First-principles data

Zn2HgBeTe2Se2 [P1, no. 1] by DFT-r2SCAN -> CBM effective mass 0.12 m_e
Sn3Ag8 [C2/m, no. 12] by DFT-PBEsol -> bulk modulus K 96 GPa
FeLiBr2I2 [C2, no. 5], biaxial ε∥ = -1.5%, (001) plane by vdW-DF2 -> CBM effective mass 4.88 m_e
NbZrS4 [P2/m, no. 10] by optB88-vdW -> V/N 21.1 Å^3/atom
AlPt2Mn2Ti2Ge [P-4m2, no. 115] by DFT-PBEsol -> average DOS within approximately ±0.2 eV of the Fermi level 0.423 states/eV per atom, near-EF spin polarization 10.27 %, maximum site-projected spin moment 0.412 μ_B
W3Se2Te4 [P-6m2, no. 187] by DFT-HSE06 -> calculated minimum vertical band gap 0.752 eV
Co2Ir3W [C2/m, no. 12], uniaxially strained by -2.25% along [001] by PBEsol+DMFT -> largest long-lived d-shell local moment in the paramagnetic state 0.468 μ_B, largest instantaneous d-shell moment m_inst 1.542 μ_B, effective mass enhancement 1.457
wurtzstannite SnZnCu2S4 by BLYP -> reciprocal of the direction-averaged inverse hole effective mass 0.298 m_e